First-principles data

TaMoMnGe (F-43m) was studied in r2SCAN (remark: doubtful: it includes the strain energy of another functional's geometry), where its formation energy equals 0.00 eV per atom. Within PET-OMat-S (machine-learned potential), MnFeCo (Cmme) (2 + 2 superlattice) is found to have a formation energy of 0.06 eV per atom. Within LDA, Ba2LiCuAs2 (C2/m) (1 + 1 superlattice) (remark: doubtful: it includes the strain energy of another functional's geometry) is found to have a formation energy of -0.76 eV per atom. TaNi (Pmma) was studied in PBEsol, where its formation energy equals -0.18 eV per atom. Within PBEsol, InCuPt<sub>2</sub> (I4/mmm) is found to have a formation energy of -0.38 eV per atom. Within r2SCAN, PdCuCo<sub>10</sub> (P-6m2) (1:1 superlattice) (remark: doubtful: it includes the strain energy of another functional's geometry) is found to have a formation energy of 0.06 eV per atom. VW2Si3C6 (P3m1) was studied in PET-MAD-S 1.6 (machine-learned potential), where its formation energy equals 0.08 eV per atom. Within r2SCAN+rVV10, Na<sub>4</sub>SiGeO<sub>6</sub> (Cm) (1:1 superlattice) is found to have a formation energy of -2.32 eV per atom.